Calculated properties

Within HSE06 (partly with r2SCAN force constants) + T-matrix, La on Ga's site in zinc-blende GaP (F-43m) (neutral) (remark: not checked against measurements; from a small supercell, whose images affect the defect strongly) is found to have a phonon frequency at the scattering resonance of 1.2 THz.